SnSiAs2 (space group I-42d); AM05; formation energy per atom 0.1 eV per atom